DFT results

Within LC-ωPBE-D3(BJ)/SMD//B3LYP-D4, the aqueous oxidation of the Si-Si bond of Si(SiH3)(NH2)(OH)-SiH3 (a cluster model of silicon with nitrogen) by HO2⁻ (3 additional explicit water molecules, 1 M etchant, stepwise oxidation) (remark: this method missed its lab check) is found to have a Gibbs energy barrier at 25 °C (largest rise from the reactants or any minimum reached first) of 44.4 kJ/mol and a log10 of the Eyring rate per bond in s⁻¹ (25 °C, 1 mol/L of etchant) of 5.0.
Within ωB97M-V/SMD//B3LYP-D4, the aqueous cleavage of the Si-H bond of SiH(SiH3)2-H (a cluster model of silicon) by water (helped by F⁻) (3 additional explicit H₂O, etchant at 1 mol L⁻¹, associative reaction path) (remark: this method missed its lab check) is found to have a Gibbs energy barrier at 25 °C (largest rise from the reactants or any minimum reached first) of 115.6 kJ/mol, a log10 of the Eyring rate per bond in s⁻¹ (25 °C, 1 mol/L of etchant) of -7.5 and a log10 of the second-order Eyring rate constant per bond in L mol⁻¹ s⁻¹ (25 °C, dilute limit) of -7.5.
the attack of aqueous F⁻, accompanied by NH₄⁺, that breaks the Si–Si bond of the Si cluster model Si(OH)₃-SiH₃ (with 3 extra waters treated explicitly, 1 mol L⁻¹ preassembled etchant, via an associative path other than the lowest path identified) was studied in r2SCAN-D4/SMD//B3LYP-D4 (remark: this method missed its lab check), where its Gibbs energy barrier at 25 °C (largest rise from the reactants or any minimum reached first) equals 58.4 kJ/mol.
the aqueous-phase peroxyacetic acid oxidation of the Si-H bond in a Si(GeH₃)₂(SiH₃)-H cluster representing SiGe (extra explicit H2O: 3, etchant: 1 mol/L, mechanism: one-step oxidation) was studied in ωB97M-V/C-PCM//B3LYP-D4 (remark: this method missed its lab check; B3LYP-D4 and ωB97M-V disagree, so the saddle may be misplaced; probably too high, as this functional overestimates saddles with a long O-O bond), where its Gibbs energy barrier at 25 °C (largest rise from the reactants or any minimum reached first) equals 157.2 kJ/mol and its log10 of the Eyring rate per bond in s⁻¹ (25 °C, 1 mol/L of etchant) equals -14.7.